Calculated properties

Q: What does PET-OMat-S (machine-learned potential) give for W₂MoO₉ (tungsten molybdenum oxide) (Cmmm)?
A: The bulk modulus is 164 GPa.

Q: What does PET-OMat-S (machine-learned potential) give for Au₃In₄Sn₂ intermetallic (P3m1)?
A: The bulk modulus is 43 GPa.